Computed values

Within r2SCAN+rVV10, a slab of Pca2_1 Hf0.5Zr0.5O2(001) in contact on both sides with the Si face of short-circuited WSi2(001) electrodes (8 cation planes thick, ordered alloy, tetragonal WSi2 strained to fit the film, abrupt single-domain model, polarization counted from cubic fluorite, polarized from bottom to top, with one O moved from the film's outermost layer into the electrode at the bottom interface, one per 53 Å², neutral cell) (remark: not checked against measurements; an unfinished lab check has two electrodes in the wrong order) is found to have an energy to move that O into the electrode of 3.82 eV.
a shorted capacitor of polar (Pca21) Hf0.5Zr0.5O2 (001) between RhAl(110) electrodes (8 cation planes thick, ordered alloy, CsCl-type RhAl strained to fit the film, abrupt single-domain model, polarization counted from cubic fluorite, polarized from bottom to top, with one O moved from the film's outermost layer into the electrode at the bottom interface, one per 79 Å², neutral cell) was studied in LDA on r2SCAN+rVV10 geometries (remark: not checked against measurements; an electrode reconstructed; an unfinished lab check has two electrodes in the wrong order), where its energy to move that O into the electrode equals 1.09 eV.
a shorted capacitor of polar (Pca21) Hf0.5Zr0.5O2 (001) between Mo(110) electrodes (8 cation planes thick, ordered alloy, bcc Mo strained to fit the film, abrupt single-domain model, polarization counted from cubic fluorite, polarized from bottom to top, with one O moved from the film's outermost layer into the electrode at the top interface, one per 79 Å², neutral cell) was studied in r2SCAN+rVV10 (remark: not checked against measurements; an unfinished lab check has two electrodes in the wrong order), where its energy to move that O into the electrode equals 2.56 eV.
a shorted capacitor of polar (Pca21) Hf0.5Zr0.5O2 (001) between Ir(110) electrodes (8 cation planes thick, ordered alloy, fcc Ir strained to fit the film, abrupt single-domain model, polarization counted from cubic fluorite, polarized from bottom to top, with one O moved from the film's outermost layer into the electrode at the top interface, one per 79 Å², neutral cell) was studied in RPBE on r2SCAN+rVV10 geometries (remark: not checked against measurements; an electrode reconstructed; the defect is spread over several sites; an unfinished lab check has two electrodes in the wrong order), where its energy to move that O into the electrode equals 4.21 eV.
Within RPBE on r2SCAN+rVV10 geometries, polar o-phase (Pca21) Hf0.5Zr0.5O2(001) with RuAl(110) top and bottom contacts shorted together (8 cation planes thick, ordered alloy, CsCl-type RuAl strained to fit the film, abrupt single-domain model, polarization counted from cubic fluorite, polarized from bottom to top, with one O moved from the film's outermost layer into the electrode at the top interface, one per 79 Å², neutral cell) (remark: not checked against measurements; an unfinished lab check has two electrodes in the wrong order) is found to have an energy to move that O into the electrode of 2.54 eV.
Within r2SCAN+rVV10, a shorted capacitor of polar (Pca21) Hf0.5Zr0.5O2 (001) between Pt(110) electrodes (8 cation planes thick, ordered alloy, fcc Pt strained to fit the film, abrupt single-domain model, polarization counted from cubic fluorite, polarized from bottom to top, with one O moved from the film's outermost layer into the electrode at the bottom interface, one per 79 Å², neutral cell) (remark: not checked against measurements; the electrode is strained by up to 5.7%; an electrode reconstructed; the defect is spread over several sites; an unfinished lab check has two electrodes in the wrong order) is found to have an energy to move that O into the electrode of 2.21 eV.